{"formula": "antifluorite Li2Te", "sg": "Fm-3m", "xc": "PBEsol", "band gap temperature coefficient near 300 K at fixed lattice [meV/K]": -0.426, "optical dielectric constant ε_∞ (PBEsol)": 5.1, "total (electronic + ionic) dielectric constant calculated with PBEsol": 8.6, "average polar phonon energy (PBEsol) [meV]": 41}
{"formula": "antifluorite dipotassium sulfide", "xc": "PBEsol", "band gap temperature coefficient near 300 K at fixed lattice [meV/K]": -0.838, "optical dielectric constant ε_∞ (PBEsol)": 3.2, "total (electronic + ionic) dielectric constant calculated with PBEsol": 6.3, "average polar phonon energy (PBEsol) [meV]": 28}
{"formula": "thallium magnesium trifluoride fluoroperovskite", "xc": "PBEsol", "band gap temperature coefficient near 300 K at fixed lattice [meV/K]": -1.271, "optical dielectric constant ε_∞ (PBEsol)": 3.2, "total (electronic + ionic) dielectric constant calculated with PBEsol": 15.8, "average polar phonon energy (PBEsol) [meV]": 40}